Simulation summary

## (2×1)-reconstructed Si0.5Ge0.5(100) with each dimer atom capped by a single H, surface Si atom (bonded to Si and 2 Ge, and to O of the adsorbate; 2.6 Å below the adsorbate-free surface's top heavy atom) beside reacted MoO2Cl2 (split into Cl2HMoO (with H from the slab, on Ge) and O (on Si)), at a coverage of 0.82/nm²
r2SCAN+rVV10 results
remark: one random arrangement of the alloy; other products may be lower
r(Si-Si): 2.33 Å
min. Si-Ge bond distance: 2.39 Å
largest bond length d(Si–Ge): 2.40 Å
interatomic distance of the Si-O bond (substrate to adsorbate): 1.63 Å